{"compound": "Sc3Ir", "space_group": "Immm", "method": "r²SCAN", "ε″ (interband, 0.5 eV)": 43, "ε″ (interband, 0.75 eV)": 29, "ε″ (interband, 1 eV)": 21, "ε″ (interband, 1.25 eV)": 18, "ε″ (interband, 1.5 eV)": 17, "ε″ (interband, 2 eV)": 16}